First-principles data

[vdW-DF3-opt1] Sr2Zn3O5 (strontium zinc oxide), (010) thin film, slab thickness of about 8 Å, indexed in the ordered cell, Zn atoms nearest the surface replaced with Cd: electron affinity = 3.41 eV
[GGA-PBEsol] HfVO4 (hafnium vanadium oxide) in C2/m, (100) facet, 18.1 Å thick: largest spin moment on one atom = 0.751 μB